* aluminum arsenide, +4.5% uniaxial strain along [001]: DFT (PBEsol) longitudinal speed of sound in a polycrystal 5.713 km/s, transverse speed of sound in a polycrystal 3.262 km/s, elastic Debye temperature 378.0 K; vs measured: unstrained AlAs (F-43m): longitudinal speed of sound 5.7 km/s (approximate, derived from GaAs/AlAs superlattice line frequencies with elastic model, along growth axis, Raman folded acoustic phonons); unstrained AlAs (cubic, F-43m): Debye temperature 417 K (300 K)
* zinc-blende ZnSe [F-43m]: PBE+D3(BJ) calculated smallest direct gap 1.282 eV; vs measured: band gap 2.58 eV (298 K, direct)
* titanium nitride, +0.8% uniaxial strain along [111]: DFT (PBEsol) calculated band gap 0.00 eV; vs measured: unstrained TiN (rock-salt (B1), Fm-3m): band gap 0 eV (a metal, no gap)
* RbN3 [P4/mmm]: r2SCAN+D3(BJ) hole mass (harmonic mean over directions) 2.143 m_e